Simulation summary

With ωB97M-V//ωB97X-D3(BJ), we obtain for the gas-phase dissociation ZnCl2(NMe3)⁻ → ZnCl(NMe3) + Cl⁻ (remark: not checked against measurements) a dissociation energy (T = 0 K) of 1.57 eV.
Calculations on the gas-phase reaction Ti(NEt2)4 → TiH(NEt2)3 + EtN=CHMe with ωB97M-V//PBE0-D3(BJ) (remark: not checked against measurements) yield an enthalpy of reaction at 298 K of 156.6 kJ mol⁻¹, a ΔG_rxn at 298 K and 1 bar of 98 kJ mol⁻¹, a ΔG_rxn at 500 K and 1 bar of 56 kJ mol⁻¹ and a ΔG_rxn at 700 K and 1 bar of 15 kJ mol⁻¹.
With HSE06 ΔSCF on r²SCAN geometries, we obtain for a C substitutional on O adjacent to a C substitutional on O in ordered Hf0.5Zr0.5O2 (space group Pc, no. 7) (polar orthorhombic phase, Hf and Zr in alternate (001) planes, charge 0, on the O site with 2 Hf at 2.12 to 2.24 Å and 2 Zr at 2.15 to 2.26 Å and the O site with 2 Hf at 2.13 to 2.25 Å and 2 Zr at 2.13 to 2.26 Å, atom: Zr with 5 O at 2.05 to 2.28 Å and 2 C at 2.18 to 2.19 Å, 2.2 Å from the defect) (remark: such values missed their lab check, which had only other elements) a binding-energy shift of the Zr 3d photoemission peak from its position in the defect-free material of -1.86 eV.
Calculations on the reaction Ru(chd)(CO)3* → Ru(chd)(CO)2* + CO* on Ru(0001) (chd: 1,3-cyclohexadiene) with r²SCAN+rVV10//rev-vdW-DF2 (remark: this method puts whole depositions too far uphill) yield a ΔE of reaction with adsorbates at infinite separation of -0.49 eV.
With scalar-relativistic CCSD(T), we obtain for a pair of neutral Y and Bi atoms in vacuum (lowest electronic state found, head-on collision, vs. center-of-mass energy) (remark: not checked against measurements) a r_min at 300 eV of 1.000 Å, a r_min at 1000 eV of 0.742 Å and a r_min at 3000 eV of 0.538 Å.
Calculations on gaseous TaCl5(py) (name: pentachloro(pyridine)tantalum) with ωB97M-V//ωB97X-D3(BJ) yield a C 2p character of the orbital vacated on vertical ionization of 86 %, a Cl 3p character of the orbital vacated on vertical ionization of 12 % and an rms radius of the hole orbital for vertical ionization of 2.1 Å.
Calculations on Cu migration by the vacancy mechanism in TiC (space group Fm-3m) (on C's site, paired with a vacancy of C) with r2SCAN meta-GGA (remark: this method missed its lab check) yield an activation energy for diffusion with a frozen-in vacancy concentration of 2.61 eV.
With r²SCAN + one-dimensional multiphonon theory with HSE06 coupling, we obtain for a Si substitutional on N in wurtzite GaN (total spin moment of 0 μB in the +5 charge state and 1 μB in the +4 charge state) (remark: it has rearranged away from the named sites; one charge is never the lowest (negative U); the same atoms are lower as another defect; an unsure charge correction; the carrier changes its orbital on the way; from an extrapolated curve; other routes probably dominate; such values missed their lab check badly, and real capture can be far faster) a direct MPE electron capture cross section at 300 K (initial charge +5) of 5.1e-20 cm².
With HSE06 hybrid DFT, we obtain for Ni3Hf (space group P63/mmc, no. 194) (relaxed using the r2SCAN functional) an areal ballistic conductance for transport normal to the (0001) plane of 0.381 ×10¹⁵ S/m², an areal ballistic conductance for transport normal to the (10-10) plane of 0.192 ×10¹⁵ S/m², an areal ballistic conductance for transport normal to the (11-20) plane of 0.194 ×10¹⁵ S/m² and an areal ballistic conductance for transport normal to the (10-11) plane of 0.298 ×10¹⁵ S/m².
Calculations on the reaction TiF* + H* → Ti* + HF* on Al-terminated γ-TiAl(110) with harmonic transition-state theory on optB88-vdW//rev-vdW-DF2 (remark: the same calculation in rev-vdW-DF2 missed its lab check on barriers; the saddle is only one stage's, and another may be higher; DFT didn't follow the whole path) yield a log10(k_f/s⁻¹) at 200 °C, per site at unit coverages of -14.5, a log10(k_f/s⁻¹) at 300 °C, per site at unit coverages of -9.6, a log10(k_f/s⁻¹) at 400 °C, per site at unit coverages of -6.2 and a log₁₀(k_−1/s⁻¹), reverse step, per site with θ = 1 for each reacting adsorbate, T = 300 °C of 12.3.
With r²SCAN+rVV10, we obtain for the band of the antisymmetric deformation of CH3 bonded to C (mixed with the scissor of CH2 bonded to C and N; antisymmetric deformation of CH3 bonded to N; 8 modes per cell) at the reacting site after the step O-H* + Hf(NEtMe)4 → O-Hf(NEtMe)3* + HNEtMe on α-cristobalite SiO2(101) with 4.9 single silanols per nm² (1.6 nm² cell) (remark: the product may have lower forms) a band composition (share of the assigned motion) of 56 %.
Calculations on gaseous WO2H⁻ (singlet, anion of: hydridodioxotungsten) with B2GP-PLYP-D3(BJ)//ωB97X-D3(BJ) (remark: a ground state's spin is unsure) yield an E_el(S = 1) − E_el(S = 0) of 0.03 eV.